Computed values

Within HISS, the (110) surface of chalcopyrite AlLiTe2 (20.2 Å thick layer) is found to have a theoretical smallest direct gap of 3.293 eV.
The (100) surface of NbSn2 [I4/mmm] (3.6 Å film) was studied in AM05, where its work function equals 4.04 eV.
Within r2SCAN, the (0001) surface of AlCo2Ge2 [P-3m1, No. 164] (9.4 Å thick layer) is found to have a density of states within about 0.2 eV of the Fermi level of 0.371 states/eV per atom.
Within PBEsol, a substitutional zinc impurity at the indium site (site 3 of 4) in AlAsIn4P4 [Imm2, No. 44] (1 of 12 replaced) is found to have a theoretical widest gap near the Fermi level of 0.766 eV and a theoretical gap between filled and empty levels of 0.000 eV.